rock-salt PbSe [Fm-3m] by MACE-MPA-0 (machine-learned potential) → Hill shear modulus 22.02 GPa, E$_{VRH}$ 56.55 GPa, single-crystal elastic constant C11 97.29 GPa, single-crystal elastic constant C12 16.83 GPa, single-crystal elastic constant C44 14.36 GPa, polycrystalline Poisson's ratio ν (Hill average) 0.284; vs lab value: shear modulus = 25.4 GPa, Young's modulus = 66.9 GPa (clausthalite), C11 = 123.7 GPa (rock salt, 298 K), C12 = 19.8 GPa (rock salt, 195.8 K), C44 = 15.53 GPa (cubic, single crystal, 298 K), Poisson's ratio = 0.27 (polycrystal, PECS sintered)
CaSc$_2$Te$_2$Se$_2$ [P2/m] by PET-OMat-S+D3(BJ) (machine-learned potential) → Hill shear modulus 28.28 GPa, E$_{VRH}$ 69.94 GPa, maximum zone-centre phonon frequency ω$_{max}$ of the modelled cell 282.3 cm-1, polycrystalline Poisson's ratio ν (Hill average) 0.236, isotropic aggregate V$_P$ 4.181 km/s, shear sound speed (polycrystalline) 2.457 km/s
Si2GeS6 [C2] by PET-OMAD-S+D3(BJ) (machine-learned potential) → Hill shear modulus 15.97 GPa, E$_{VRH}$ 41.91 GPa, maximum zone-centre phonon frequency ω$_{max}$ of the modelled cell 541.9 cm-1, mixing enthalpy with respect to P3221 SiS$_2$ and P3221 GeS$_2$ -0.863 meV per atom, polycrystalline Poisson's ratio ν (Hill average) 0.312, isotropic aggregate V$_P$ 4.485 km/s
Pb$_4$TeS$_3$ [Pm-3m] by MACE-MPA-0 (machine-learned potential) → Hill shear modulus 22.36 GPa, E$_{VRH}$ 57.54 GPa, polycrystalline Poisson's ratio ν (Hill average) 0.286, isotropic aggregate V$_P$ 3.181 km/s, shear sound speed (polycrystalline) 1.740 km/s, Debye temperature derived from elastic moduli 186.8 K
Pb5S2Se3 [C2/m] by PET-OMAD-S (machine-learned potential) → Hill shear modulus 23.51 GPa, E$_{VRH}$ 60.87 GPa, polycrystalline Poisson's ratio ν (Hill average) 0.294, isotropic aggregate V$_P$ 3.152 km/s, shear sound speed (polycrystalline) 1.701 km/s, Debye temperature derived from elastic moduli 187.7 K
Ta3Nb4W [Pmmm] by PET-OMat-S (machine-learned potential) → Hill shear modulus 24.38 GPa, E$_{VRH}$ 70.07 GPa, maximum zone-centre phonon frequency ω$_{max}$ of the modelled cell 202.9 cm-1, mixing enthalpy with respect to Pmmm Ta$_3$W$_5$ and Pmmm Ta$_3$Nb$_5$ 18.12 meV per atom, polycrystalline Poisson's ratio ν (Hill average) 0.437, isotropic aggregate V$_P$ 4.147 km/s
Pb5S4Se [R-3m] by MACE-MPA-0 (machine-learned potential) → Hill shear modulus 24.14 GPa, E$_{VRH}$ 62.11 GPa, single-crystal elastic constant C11 78.79 GPa, single-crystal elastic constant C12 28.20 GPa, single-crystal elastic constant C13 38.13 GPa, single-crystal elastic constant C33 69.26 GPa
Al2Ga3BN6 [P3m1] by PET-OMat-S (machine-learned potential) → Hill shear modulus 128.0 GPa, E$_{VRH}$ 315.1 GPa, single-crystal elastic constant C11 396.8 GPa, single-crystal elastic constant C12 112.3 GPa, single-crystal elastic constant C13 78.35 GPa, single-crystal elastic constant C33 427.5 GPa
Li$_4$MgHg$_3$ [Im-3m] by MACE-MPA-0 (machine-learned potential) → Hill shear modulus 16.01 GPa, E$_{VRH}$ 40.34 GPa, maximum zone-centre phonon frequency ω$_{max}$ of the modelled cell 345.9 cm-1, mixing enthalpy with respect to Pm-3m LiHg and Pm-3m LiMg -10.75 meV per atom, polycrystalline Poisson's ratio ν (Hill average) 0.260, isotropic aggregate V$_P$ 2.581 km/s
CeNi$_2$SiGe [I4mm] by PET-OMat-S (machine-learned potential) → Hill shear modulus 50.82 GPa, E$_{VRH}$ 133.7 GPa, single-crystal elastic constant C11 194.8 GPa, single-crystal elastic constant C12 75.59 GPa, single-crystal elastic constant C13 91.29 GPa, single-crystal elastic constant C33 180.3 GPa
YSc$_2$N$_3$ [P-3m1] by PET-MAD-S 1.6 (machine-learned potential) → Hill shear modulus 144.2 GPa, E$_{VRH}$ 338.0 GPa, single-crystal elastic constant C11 357.2 GPa, single-crystal elastic constant C12 79.28 GPa, single-crystal elastic constant C13 72.61 GPa, single-crystal elastic constant C33 381.5 GPa
Ga$_4$Al$_2$As$_5$P [P1] by GFN1-xTB (tight binding) → Hill shear modulus 31.38 GPa, E$_{VRH}$ 80.22 GPa, maximum zone-centre phonon frequency ω$_{max}$ of the modelled cell 375.3 cm-1, mixing enthalpy with respect to Cc Ga$_2$AlP$_3$ and Cc Ga$_2$AlAs$_3$ -12.51 meV per atom, polycrystalline Poisson's ratio ν (Hill average) 0.278, empirical Vickers hardness estimate 4.738 GPa
VGaSb [P3$_1$12] by PET-OMat-S (machine-learned potential) → Hill shear modulus 73.58 GPa, E$_{VRH}$ 184.5 GPa, single-crystal elastic constant C11 208.5 GPa, single-crystal elastic constant C12 62.52 GPa, single-crystal elastic constant C13 85.82 GPa, single-crystal elastic constant C33 248.3 GPa
Ag$_{10}$SbPS$_8$ [Cm] by SevenNet-0 (machine-learned potential) → Hill shear modulus 6.11 GPa, E$_{VRH}$ 16.62 GPa, maximum zone-centre phonon frequency ω$_{max}$ of the modelled cell 409.3 cm-1, mixing enthalpy with respect to Cmc21 Ag$_5$SbS$_4$ and Cmc21 Ag$_5$PS$_4$ 0.938 meV per atom, polycrystalline Poisson's ratio ν (Hill average) 0.359, isotropic aggregate V$_P$ 2.255 km/s
NbTaV$_2$Se$_8$ [P-1] by PET-OMat-S (machine-learned potential) → Hill shear modulus 44.14 GPa, E$_{VRH}$ 102.1 GPa, maximum zone-centre phonon frequency ω$_{max}$ of the modelled cell 266.9 cm-1, mixing enthalpy with respect to C2/m NbV$_3$Se$_8$ and C2/m NbTa$_3$Se$_8$ -4.161 meV per atom, polycrystalline Poisson's ratio ν (Hill average) 0.156, isotropic aggregate V$_P$ 4.077 km/s
Cd4SSeTe2 [Cm] by Stillinger-Weber (force field) → Hill shear modulus 25.25 GPa, E$_{VRH}$ 64.48 GPa, polycrystalline Poisson's ratio ν (Hill average) 0.277, isotropic aggregate V$_P$ 3.803 km/s, shear sound speed (polycrystalline) 2.112 km/s, Debye temperature derived from elastic moduli 225.6 K